First-principles data

compound & case & functional & remark & mean bond length ⟨r⟩ of the stretching bonds [Å] \\
\hline
α-cristobalite SiO$_2$(101) surface with 4.9 single silanol groups per nm² & band of the Si-O stretch of OH bonded to Hf and Si (mixed with the C-C stretch of CH3 bonded to C; one mode per cell) at the reacting site after the step O-H* + Hf(OiPr)4 → O-Hf(OiPr)3* + iPrOH, 1.6 nm² cell & rev-vdW-DF2 & the product may have lower forms & 1.673 \\